DD-PBE0 on HSE06 geometries gives the (Sc_Hf–Zr_Hf) defect complex in monoclinic HfO2 (#14) (charge +1, spin 1, about C1 symmetry, nucleus: Hf with 7 O at 2.04 to 2.24 Å, 2.16 Å from the atom with the most spin) (remark: the isotropic part lacks core polarization) an isotropic hyperfine coupling constant of ¹⁷⁷Hf of -8.75 MHz and a ¹⁷⁷Hf dipolar HFC A_dip (A∥ = A_iso + 2A_dip) of -0.39 MHz.